Computed values

monoclinic CsCr5Se8 (space group C2/m), at 0.5 GPa | r2SCAN meta-GGA | largest local magnetic moment (spin contribution) 3.191 μ_B